Simulation summary

| Formula | Space group | System | Method | Remark | Result |
|---|---|---|---|---|---|
| Ag2BaS3SeSn | P1, No. 1 | F replacing S, Wyck. 1a, frac. coords. 0.56 0.65 0.48 | HSE06 | - | (+1/-1) CTL above the VBM 0.40 eV; (+1/-1) CTL below the CBM 0.81 eV |
| amorphous HfSiO4 | - | Cr replacing Hf, arithmetic mean over sites | r2SCAN | the same calculation in HSE06 failed its lab check; a learned potential made the glass | (+2/+1) CTL above the VBM -0.06 eV; (+1/0) CTL above the VBM 0.81 eV; (0/-1) CTL above the VBM 1.97 eV; (-1/-2) CTL above the VBM 4.07 eV; (+2/0) CTL above the VBM 0.38 eV |
| m-O2Zr | - | complex formed by N replacing O and Sr replacing Zr | HSE06 | N_O–Sr_Zr(+5) may not be converged | (+5/+3) CTL above the VBM 0.51 eV; (+5/+3) CTL below the CBM 4.78 eV |
| B2BeNa2O5 | C2/c, No. 15 | vanadium replacing Na | r2SCAN with HSE06 band edges | - | (0/-2) CTL above the VBM 6.12 eV; (0/-2) CTL below the CBM 0.64 eV |
| rhombohedral perovskite AlLaO3 | - | complex formed by Hf replacing Al and Hf replacing Al | r2SCAN | the host may rearrange around Hf_Al–Hf_Al(0) | (+2/0) CTL above the VBM 4.08 eV |
| BCa3O3Sb | P6_3/mmc, No. 194 | O-on-Sb antisite defect | DD-RSH-CAM | further charges may be stable | (+1/0) CTL above the VBM 1.68 eV; (+1/0) CTL below the CBM 1.77 eV; (0/-1) CTL above the VBM 2.48 eV; (0/-1) CTL below the CBM 0.96 eV |
| IrSbTe | P213 | Sb vacancy | HSE06 | - | (0/-1) CTL above the VBM 0.79 eV; (0/-1) CTL below the CBM 0.47 eV; (-1/-2) CTL above the VBM 0.92 eV; (-1/-2) CTL below the CBM 0.34 eV |
| Ca2CuZn2P3 | P63/mmc | O on P's site, site 4f at 1/3 2/3 0.07 | HSE06 | further charges may be stable | (+1/-1) CTL above the VBM 0.08 eV; (+1/-1) CTL below the CBM 0.81 eV |
| monoclinic GeP | C2/m | S on P's site, site 4i at 0.04 0 0.33 | HSE06 | further charges may be stable | (+1/-1) CTL above the VBM 0.81 eV; (+1/-1) CTL below the CBM 0.30 eV |
| Cd2HgSeTe2 | Cmc2_1, No. 36 | missing Hg atom | HSE06 | - | (+2/0) CTL above the VBM 0.23 eV |
| Ba2Sn | Pnma, No. 62 | interstitial Sn | r2SCAN with HSE06 band edges | further charges may be stable | (+1/0) CTL above the VBM 0.06 eV; (+1/0) CTL below the CBM 0.30 eV |
| HfSe3Tl2 | P2_1/m, No. 11 | Tl-on-Se antisite defect, Wyckoff position 2e at (0.45, 0.25, 0.29) | HSE06 | - | (+3/+2) CTL above the VBM 0.27 eV; (+3/+2) CTL below the CBM 0.76 eV; (+2/+1) CTL above the VBM 0.55 eV; (+2/+1) CTL below the CBM 0.48 eV |
| O4PbU | Pbcm, No. 57 | missing Pb atom | HSE06 | further charges may be stable | (+2/0) CTL above the VBM 0.14 eV; (+2/0) CTL below the CBM 3.00 eV; (0/-2) CTL above the VBM 0.49 eV; (0/-2) CTL below the CBM 2.65 eV |
| RbSmO2 | R-3m | V on Sm's site | DD-RSH-CAM | further charges may be stable; 4f levels left out | (+2/+1) CTL above the VBM 2.46 eV |
| Ba2GaNbO6 | Fm-3m, No. 225 | W replacing Nb | r2SCAN with HSE06 band edges | - | (+1/0) CTL above the VBM 3.98 eV; (+1/0) CTL below the CBM 0.83 eV; (0/-1) CTL above the VBM 4.33 eV; (0/-1) CTL below the CBM 0.48 eV; (-1/-2) CTL above the VBM 4.57 eV; (-1/-2) CTL below the CBM 0.24 eV |
| Ge3Mg2O8 | C2/m, No. 12 | Fe replacing Mg | r2SCAN with HSE06 band edges | - | (+2/+1) CTL above the VBM 0.85 eV |
| FO4PZr | C2/c, No. 15 | Nb replacing Zr | r2SCAN with HSE06 band edges | - | (+1/0) CTL above the VBM 3.75 eV; (+1/0) CTL below the CBM 2.38 eV; (0/-1) CTL above the VBM 4.95 eV; (0/-1) CTL below the CBM 1.18 eV |
| Mg4N4Zr | P-1, No. 2 | interstitial Zr | r2SCAN with HSE06 band edges | further charges may be stable | (+1/0) CTL above the VBM 2.38 eV; (+1/0) CTL below the CBM 0.03 eV |
| zinc-blende InAs | F-43m | Ta on In's site | DD-RSH-CAM | further charges may be stable | (+2/+1) CTL above the VBM 0.34 eV; (+2/+1) CTL below the CBM 0.13 eV |
| HNdO5S | P2_1/c, No. 14 | interstitial O | r2SCAN with HSE06 band edges | 4f levels left out | (0/-2) CTL above the VBM 3.35 eV; (0/-2) CTL below the CBM 4.03 eV |
| PbSnTe2 | R-3m, No. 166 | missing Te atom | HSE06 | further charges may be stable | (+2/0) CTL above the VBM 0.46 eV; (+2/0) CTL below the CBM 0.20 eV |
| scheelite-type O4VY | - | vanadium-on-Y antisite defect | r2SCAN with HSE06 band edges | - | (+2/+1) CTL above the VBM 1.92 eV; (+2/+1) CTL below the CBM 2.48 eV; (+1/0) CTL above the VBM 2.28 eV; (+1/0) CTL below the CBM 2.12 eV; (0/-1) CTL above the VBM 3.14 eV; (0/-1) CTL below the CBM 1.26 eV |
| ordered Hf0.5Ti0.5O2 | I4_1/a, No. 88 | interstitial O | r2SCAN with HSE06 band edges | - | (+2/+1) CTL above the VBM 0.81 eV; (+2/+1) CTL below the CBM 4.16 eV; (+1/0) CTL above the VBM 0.83 eV; (+1/0) CTL below the CBM 4.13 eV |
| Ag2HgSSnTe3 | Cm, No. 8 | Sb replacing Sn | HSE06 | - | (+1/0) CTL above the VBM 0.41 eV; (+1/0) CTL below the CBM 0.14 eV |
| ClOSc | Pmmn, No. 59 | Se replacing Cl | r2SCAN+rVV10 with HSE06 band edges | further charges may be stable | (+3/+1) CTL above the VBM 1.04 eV; (+3/+1) CTL below the CBM 4.96 eV |
| Cu2Ga2STe3 | C2, No. 5 | vanadium replacing Cu | DD-RSH-CAM | - | (+1/0) CTL above the VBM 1.72 eV; (+1/0) CTL below the CBM 0.09 eV |
| KNb3O8 | Cmcm, No. 63 | missing O atom, Wyckoff position 8f (0, 0.3, 0.59) | r2SCAN with HSE06 band edges | further charges may be stable | (+2/+1) CTL above the VBM 3.88 eV; (+2/+1) CTL below the CBM 0.24 eV; (+1/0) CTL above the VBM 3.92 eV; (+1/0) CTL below the CBM 0.20 eV |
| monoclinic double perovskite InNbO6Sr2 | - | missing In atom | r2SCAN with HSE06 band edges | - | (+3/+2) CTL above the VBM 1.09 eV; (+3/+2) CTL below the CBM 4.19 eV; (+2/+1) CTL above the VBM 1.17 eV; (+2/+1) CTL below the CBM 4.11 eV; (+1/0) CTL above the VBM 1.41 eV; (+1/0) CTL below the CBM 3.86 eV |
| alpha-AgGaO2 | R-3m | interstitial Ga | r2SCAN with HSE06 band edges | further charges may be stable | (+3/+2) CTL above the VBM 0.36 eV |
| black phosphorus (P) | - | Li interstitial | HSE06 | - | (+1/0) CTL above the VBM 0.51 eV; (+1/0) CTL below the CBM 0.02 eV |
| beta-Ga2O3 | - | complex formed by Ge replacing Ga and a missing O atom | HSE06 | - | (+1/-1) CTL above the VBM 4.18 eV; (+1/-1) CTL below the CBM 0.02 eV |
| B2CsNbO6 | Pmn2_1, No. 31 | interstitial B | HSE06 | - | (+3/+2) CTL above the VBM 3.29 eV |